Calculated properties

rev-vdW-DF2//r2SCAN+rVV10 run on Si(100)-(2×1), with one NH2 and one H on each dimer, and every NH2 on the same side of the row, reaction MoO2Cl2 → MoOCl2* + O*, 1.18 nm² cell (remark: not checked against measurements; its electronic state is in doubt) finished: reaction energy (from the separated reactants to the adsorbed products, with the surface annealed) = -2.05 eV
RPBE//r2SCAN+rVV10 run on clean ruthenium (10-10) surface, reaction C5H14NSi* → CH2* + C4H12NSi* at a full inhibitor layer of (dimethylamino)trimethylsilane (bound by SiMe3(NMe2) → SiC5H14N* + ½ H2; 2.2 per nm²), surface cell area 0.92 nm² (remark: r2SCAN+rVV10 missed its lab check on layers' densities and losses; its electronic state is in doubt; r2SCAN+rVV10's magnetism here may be an artefact; the products may lie far above their lowest places) finished: reaction energy (to the adsorbed products) = -0.17 eV
optB88-vdW//r2SCAN+rVV10 run on bare Cu(110), reaction Ru(tmm)(CO)3 → Ru(CO)3* + tmm* (Ru(tmm)(CO)3 = tricarbonyl(trimethylenemethane)ruthenium), 1.08 nm² cell (remark: not checked against measurements) finished: reaction energy (from the separated reactants to the adsorbed products, with the surface annealed) = -2.37 eV
r2SCAN+rVV10 run on bare TiN(100), reaction Ru(cymene)(chd) → Ru(cymene)* + chd* (Ru(cymene)(chd) = (1,3-cyclohexadiene)(p-cymene)ruthenium) at a full inhibitor layer of bis(dimethylamino)dimethylsilane (bound by SiMe2(NMe2)2 → SiC4H12N* + C2H6N*; 1.1 per nm²), 1.78 nm² cell (remark: not checked against measurements; a spectator ligand has slipped on or left its metal; other bonds change too) finished: reaction energy (from the separated reactants to the adsorbed products) = 0.23 eV
optB88-vdW//r2SCAN+rVV10 run on clean cobalt (0001) surface, reaction MoO2Cl2 → MoO2Cl* + Cl* at a full inhibitor layer of butylphosphonic acid (bound by BuPO3H2 → PC4H10O3* + ½ H2; 5.4 per nm²), surface cell area 1.47 nm² (remark: not checked against measurements; the inhibitors move aside, over an unknown barrier) finished: reaction energy (from the separated reactants to the adsorbed products) = 1.67 eV
optB88-vdW//r2SCAN+rVV10 run on Mo native oxide, modeled as a-MoO3 with 4.1 OH/nm², reaction [C2H5O]* + Ru(tmm)(CO)3 → [C2H5O]Ru(tmm)(CO)2* + CO (Ru(tmm)(CO)3 = tricarbonyl(trimethylenemethane)ruthenium) at a full inhibitor layer of ethanol (bound by EtOH + OH* → C2H5O* + H2O; 3.4 per nm²), surface cell area 1.46 nm² (remark: not checked against measurements; one patch of a glass that a learned potential made) finished: reaction energy (from the separated reactants to the separated products) = 1.12 eV
HSE06-D3(BJ)//r2SCAN+rVV10 run on Ge(100)-(2×1), with one H on each dimer atom, reaction Ge-H* + Ru(tmm)(CO)3 → Ge-Ru(CO)3(tmm·H)* (Ru(tmm)(CO)3 = tricarbonyl(trimethylenemethane)ruthenium), 1.28 nm² cell (remark: not checked against measurements) finished: reaction energy (from the separated reactants to the adsorbed products) = -1.37 eV
r2SCAN+rVV10 run on clean tungsten (110) surface, reaction Hf(NMe2)4 → Hf(NMe2)3* + NMe2* (Hf(NMe2)4 = tetrakis(dimethylamido)hafnium) at a full inhibitor layer of (dimethylamino)dimethyl(octyl)silane (bound by SiMe2(nOct)(NMe2) → SiC11H26N* + CH3*; 1.3 per nm²), surface cell area 1.48 nm² (remark: not checked against measurements; a product has no bond to the surface, and might desorb; includes a rearrangement of the surface; the inhibitors move aside, over an unknown barrier) finished: reaction energy (from the separated reactants to the adsorbed products) = -0.05 eV
rev-vdW-DF2//r2SCAN+rVV10 run on OH-terminated monoclinic HfO2(-111) (2.3 terminal and 2.3 bridging OH nm⁻²), reaction O-H* + MoOCl4 → O-MoOCl3* + HCl, surface cell area 1.31 nm² (remark: not checked against measurements) finished: reaction energy (from the separated reactants to the separated products) = -0.77 eV
r2SCAN+rVV10 run on clean platinum (111) surface, reaction Hf(OiPr)4 → C12H27HfO4* + H* (by C-H scission; Hf(OiPr)4 = tetraisopropoxohafnium), surface cell area 1.67 nm² (remark: not checked against measurements; its electronic state is in doubt) finished: reaction energy (from the separated reactants to the adsorbed products, with the surface annealed) = -3.17 eV
r2SCAN+rVV10 run on amorphous RuO2 film on Ru(0001) bearing 3.8 OH/nm² (model of the native oxide on Ru), reaction O-H* + Ru(EtCp)2 → O-Ru(EtCp)* + EtCpH (Ru(EtCp)2 = bis(ethylcyclopentadienyl)ruthenium) at a full inhibitor layer of butanethiol (bound by BuSH + OH* → C4H9S* + H2O; 3.8 per nm²), less one molecule per cell,, surface cell area 1.57 nm² (remark: not checked against measurements; its electronic state is in doubt; one patch of a glass that a learned potential made; the reference layer relaxed to a lower form) finished: reaction energy (from the separated reactants to the adsorbed products) = 1.65 eV, reaction energy (from the separated reactants to the separated products) = 1.76 eV
optB88-vdW//r2SCAN+rVV10 run on clean molybdenum (110) surface, reaction Mo(CO)6 → Mo(CO)5* + CO* at a full inhibitor layer of acetic acid (bound by AcOH → C2H3O* + O* + ½ H2; 3.9 per nm²), less one molecule per cell,, surface cell area 1.54 nm² (remark: not checked against measurements) finished: reaction energy (from the separated reactants to the adsorbed products) = -1.49 eV